amorphous Si3N4 with 4.3 NH2 and 4.3 NH per nm², reaction [C5H7O2]* + Mo(cht)(CO)3 → [C5H7O2]Mo(cht)(CO)2* + CO (Mo(cht)(CO)3 = tricarbonyl(cycloheptatriene)molybdenum) at a full inhibitor layer of acetylacetone (enol) (bound by Hacac + NH2* → C5H7O2* + NH3; 3.4 per nm²), less one molecule per cell,, 1.16 nm² cell, gas at 10 Pa
functional: transition-state theory on ωB97M-V//r2SCAN+rVV10
remark: not checked against measurements; an unconfirmed saddle; its edge-sharing tetrahedra may be unusually reactive; one patch of a glass that a learned potential made; the slab has a lower form; with estimated vibrations
Arrhenius activation energy of the reaction from the adsorbed state at 250 °C: 1.68 eV
log10 of the rate constant from the adsorbed state in s⁻¹ at 250 °C: -2.8
log10 of the backward rate constant (s⁻¹) at 250 °C: 6.2
log10 γ (γ = reaction probability per collision) at 250 °C: -13.6

clean Ru(0001), reaction [C4H10O3P]H* + Hf(NMe2)4 → [C4H10O3P]Hf(NMe2)3* + HNMe2 (Hf(NMe2)4 = tetrakis(dimethylamido)hafnium) at a full inhibitor layer of butylphosphonic acid (bound by BuPO3H2 → PC4H10O3* + ½ H2; 5.7 per nm²), at a gas pressure of 10 Pa, in a 1.57 nm² simulation cell
functional: transition-state theory on optB88-vdW//r2SCAN+rVV10
remark: not checked against measurements; a lower path may exist; from a constrained structure, not a true saddle; the reference layer relaxed to a lower form; with estimated vibrations
Arrhenius activation energy of the reaction from the adsorbed state at 250 °C: 5.81 eV
log10 of the rate constant from the adsorbed state in s⁻¹ at 250 °C: -47.4
log10 γ (γ = reaction probability per collision) at 250 °C: -58.3

amorphous SiO2 with 4.1 OH per nm², reaction O-H* + CoCp2 → O-Co(C5H5)* + CpH (CoCp2 = bis(cyclopentadienyl)cobalt) at a full inhibitor layer of acetic acid (bound by AcOH + OH* → C2H3O2* + H2O; 3.4 per nm²), less one molecule per cell,, 1.45 nm² cell, gas at 10 Pa
functional: transition-state theory on HSE06-D3(BJ)//r2SCAN+rVV10
remark: not checked against measurements; one patch of a glass that a learned potential made; the slab has a lower form; with estimated vibrations
Arrhenius activation energy of the reaction from the adsorbed state at 250 °C: 1.51 eV
log10 of the rate constant from the adsorbed state in s⁻¹ at 250 °C: -3.3
log10 of the backward rate constant (s⁻¹) at 250 °C: 5.9
log10 γ (γ = reaction probability per collision) at 250 °C: -14.1

clean TiN(100), reaction [C2H6N]* + Ru(tmm)(CO)3 → [C2H6N]Ru(tmm)(CO)2* + CO (Ru(tmm)(CO)3 = tricarbonyl(trimethylenemethane)ruthenium) at a full inhibitor layer of bis(dimethylamino)dimethylsilane (bound by SiMe2(NMe2)2 → SiC4H12N* + C2H6N*; 1.1 per nm²), at a gas pressure of 10 Pa, in a 1.78 nm² simulation cell
functional: transition-state theory on rev-vdW-DF2//r2SCAN+rVV10
remark: not checked against measurements; its electronic state is in doubt; with estimated vibrations
Arrhenius activation energy of the reaction from the adsorbed state at 250 °C: 1.69 eV
log10 of the rate constant from the adsorbed state in s⁻¹ at 250 °C: -3.2
log10 γ (γ = reaction probability per collision) at 250 °C: -20.4

amorphous HfO2 surface bearing 6.7 OH groups per nm², reaction O-H* + HfCl4 → O-HfCl3* + HCl at a full inhibitor layer of hexanethiol (bound by HexSH + OH* → C6H13S* + H2O; 4.2 per nm²), less one molecule per cell,, at a gas pressure of 10 Pa, in a 1.19 nm² simulation cell
functional: transition-state theory on optB88-vdW//r2SCAN+rVV10
remark: not checked against measurements; a higher saddle may lie on the way; an unconfirmed saddle; one patch of a glass that a learned potential made; with estimated vibrations
Arrhenius activation energy of the reaction from the adsorbed state at 250 °C: 0.66 eV
log10 of the rate constant from the adsorbed state in s⁻¹ at 250 °C: 6.7
log10 of the backward rate constant (s⁻¹) at 250 °C: 10.1
log10 γ (γ = reaction probability per collision) at 250 °C: 0.0

clean W(110), reaction Mo(MeCp)(CO)2(NO) → O* + C8H7MoNO2* (Mo(MeCp)(CO)2(NO) = dicarbonyl(methylcyclopentadienyl)(nitrosyl)molybdenum) at a full inhibitor layer of aniline (bound by aniline → C6H6N* + ½ H2; 2.0 per nm²), less one molecule per cell,, at a gas pressure of 10 Pa, in a 1.48 nm² simulation cell
functional: transition-state theory on optB88-vdW//r2SCAN+rVV10
remark: not checked against measurements; with estimated vibrations
Arrhenius activation energy of the reaction from the adsorbed state at 250 °C: 0.48 eV
log10 of the rate constant from the adsorbed state in s⁻¹ at 250 °C: 8.5
log10 of the backward rate constant (s⁻¹) at 250 °C: -19.3
log10 γ (γ = reaction probability per collision) at 250 °C: 0.0

amorphous Al2O3 with 7.2 OH per nm², reaction O-H* + MoO2Cl2 → O-MoO2Cl* + HCl at a full inhibitor layer of butylamine (bound by BuNH2 + OH* → C4H10N* + H2O; 3.6 per nm²), less one molecule per cell,, 1.11 nm² cell, gas at 10 Pa
functional: transition-state theory on optB88-vdW//r2SCAN+rVV10
remark: not checked against measurements; an unconfirmed saddle; one patch of a glass that a learned potential made; the slab has a lower form; with estimated vibrations
Arrhenius activation energy of the reaction from the adsorbed state at 400 °C: 0.70 eV
log10 of the rate constant from the adsorbed state in s⁻¹ at 400 °C: 8.0
log10 of the backward rate constant (s⁻¹) at 400 °C: 8.9
log10 γ (γ = reaction probability per collision) at 400 °C: -0.8

clean Cu(111), reaction Hf(NMe2)4 → C8H23HfN4* + H* (by C-H scission; Hf(NMe2)4 = tetrakis(dimethylamido)hafnium) at a full inhibitor layer of diethyl sulfide (bound by Et2S → C4H9S* + ½ H2; 2.7 per nm²), at a gas pressure of 10 Pa, in a 1.48 nm² simulation cell
functional: transition-state theory on r2SCAN+rVV10
remark: not checked against measurements; the inhibitors move aside, over an unknown barrier; with estimated vibrations
Arrhenius activation energy of the reaction from the adsorbed state at 250 °C: 1.51 eV
log10 of the frequency factor for reaction of the adsorbed molecule in s⁻¹ at 250 °C: 9.9
log10 of the rate constant from the adsorbed state in s⁻¹ at 250 °C: -4.7
log10 γ (γ = reaction probability per collision) at 250 °C: -17.6